DFT results

crystal; space group; case; method; computed band gap [eV]
Co3Rh2; I4/mmm, #139; at a pressure of 2 GPa; DFT-PBEsol; 0.00
ordered ZnS0.25Se0.75; Amm2, #38; -; DD-r2SCANH; 2.81
Al2CoSn2; C2/m, #12; -; SCAN; 0.00
TaAs2; C2/m; +2% biaxial strain in the (001) plane; MS-B86bl; 0.00
In2HfBr5I; I4mm; -; SCAN; 2.73
SiTe2 (silicon ditelluride); Pa-3, #205; -0.8% axial strain in the [111] direction; OFR2; 0.00
BaPbPCl; R3m; -; DFT-PBEsol; 1.35
BaCdSn2O6; R32; -; DFT (r2SCAN); 1.47